Calculated properties

Calculations on MoIrSi (space group Pnma) with r2SCAN meta-GGA yield a calculated band gap of 0.00 eV.